Calculated properties

Crystal & Space group & Case & Theory & Remark & Result \\
\hline
PdFe$_{3}$(110) slab & Fm$\bar{3}$m & 4.1 Å thick layer & DFT-PBEsol & - & electronic density of states near the Fermi level (within about 0.2 eV) 0.987 states/eV per atom; spin polarization around the Fermi energy -63.50 %; maximum local spin moment 2.930 μ_B \\
PtPdNi2Si2 & P3m1 & - & DFT-r2SCAN & - & electronic density of states near the Fermi level (within about 0.2 eV) 0.380 states/eV per atom \\
rock-salt LuBi & Fm-3m & (001) surface, 15.3 Å film & DFT-r2SCAN & - & electronic density of states near the Fermi level (within about 0.2 eV) 0.082 states/eV per atom \\
TiCrP & P$\bar{6}$2m & - & DFT (LDA) & - & electronic density of states near the Fermi level (within about 0.2 eV) 0.530 states/eV per atom \\
HgIn$_{2}$ & - & (100)-oriented film, ~9 Å thick & DFT-PBEsol & doubtful & electronic density of states near the Fermi level (within about 0.2 eV) 0.433 states/eV per atom \\
CuSnO$_{2}$ & P4mm & 2D slab, 2-layer & PBE+U & doubtful & electronic density of states near the Fermi level (within about 0.2 eV) 0.277 states/eV per atom \\
Mg$_{3}$Au(0001) slab & P6$_{3}$/mmc & 8.5 Å thick layer & DFT-PBE & - & electronic density of states near the Fermi level (within about 0.2 eV) 0.350 states/eV per atom \\
MnGe & P213 & (001) surface, 9.4 Å film & DFT-PBE & - & electronic density of states near the Fermi level (within about 0.2 eV) 0.682 states/eV per atom; spin polarization around the Fermi energy -0.09 %; maximum local spin moment 3.145 μ_B \\
HfTaC2 & R-3m & - & DFT-PBE & - & electronic density of states near the Fermi level (within about 0.2 eV) 0.265 states/eV per atom; mean magnitude of the group velocity on the Fermi surface 7.776 10⁵ m/s \\
PtNiZn2 & - & (110) film, about 9 Å thick ({101} on the underlying tetragonal axes), with Co for the outermost Ni & DFT-r2SCAN & - & electronic density of states near the Fermi level (within about 0.2 eV) 0.320 states/eV per atom; spin polarization around the Fermi energy -9.02 %; maximum local spin moment 1.820 μ_B \\
Li$_{2}$AgIn(110) slab & F$\bar{4}$3m & 11.5 Å thick layer & DFT-r2SCAN & - & electronic density of states near the Fermi level (within about 0.2 eV) 0.387 states/eV per atom \\
MnFeB2 & - & (100) film, about 7 Å thick (on the ordered crystal's own axes), with Os for the outermost Fe & DFT-PBEsol & - & electronic density of states near the Fermi level (within about 0.2 eV) 0.452 states/eV per atom; spin polarization around the Fermi energy -55.53 %; maximum local spin moment 2.549 μ_B \\